First-principles data

formula; space group; system; functional; result
B1 MgSe; -; +2.4% uniaxial strain along [001], other dimensions held; r²SCAN; "energy relative to the unstrained cell 4.103 meV/atom; uniaxial stress, positive in tension 2.623 GPa"
Br6 Cs2 Hg1 Sn1; R-3; +3.6% biaxial strain in the (0001) plane, other dimensions held; PBEsol; "energy relative to the unstrained cell 15.05 meV/atom; mean in-plane stress, positive in tension 1.716 GPa"
Ni1 O2; P63mc; +1.5% biaxial strain in the (0001) plane; PET-OMat-S+D3(BJ) (machine-learned potential); "energy relative to the unstrained cell 4.530 meV/atom; mean in-plane stress, positive in tension 4.776 GPa"
L12 TiCo3; Pm-3m; +1.2% biaxial strain in the (110) plane; PET-OMat-S (machine-learned potential); "energy relative to the unstrained cell 3.549 meV/atom; mean in-plane stress, positive in tension 4.068 GPa"